formula  functional  Ti-O bond length to the leaving ligand in the reactant [angstrom]  cumulative Wiberg-Mayer bond order of the leaving ligand to the remaining fragment  relaxed force constant of the cleaved bond, before cleavage [N/m]  Bader fragment charge of the leaving ligand before dissociation [e]  electronic dissociation energy to unrelaxed fragments [kJ mol⁻¹]
the gas-phase reaction TiCl(OiPr)3 → TiCl(OiPr)2 + OiPr  PBE0-D3(BJ)  1.771  1.05  384  -0.53  452